With ωB97M-V/C-PCM//B3LYP-D4, we obtain for Si-O bond breaking by H2F3⁻ (aqueous, SiO_xN_y cluster model Si(NH2)(OH)2-OSiH3) (with 3 extra explicit water molecules and 1 M etchant, via an associative route) (remark: this method missed its lab check) a Gibbs energy of the third intermediate relative to the separated reactants (adduct, 25 °C) of -15.9 kJ/mol, a Gibbs energy of the fourth transition state relative to the separated reactants (Si-O breaks, 25 °C) of 2.6 kJ/mol and a Gibbs energy of the product complex relative to the separated reactants (25 °C) of -29.4 kJ/mol.

Calculations on the aqueous-phase reaction TaO(OH)2-OTaO(OH)2 + H2C2O4 breaking the Ta-O bond (cluster model of Ta2O5) (3 additional explicit water molecules, 1 M etchant, pathway in which the metal first binds the incoming group) with ωB97M-V/C-PCM//B3LYP-D4 (remark: this method missed its lab check; includes the metal's uptake of water; the metal may hold too few waters; forms with a further bridge, which can be much lower, were left out) yield a Gibbs energy of the third intermediate relative to the separated reactants (with the bond whole and a new group other than water on the metal, 25 °C) of -162.5 kJ/mol, a Gibbs energy of the fourth transition state relative to the separated reactants (Ta-O breaks, 25 °C) of -118.9 kJ/mol and a Gibbs energy of the product complex relative to the separated reactants (25 °C) of -160.2 kJ/mol.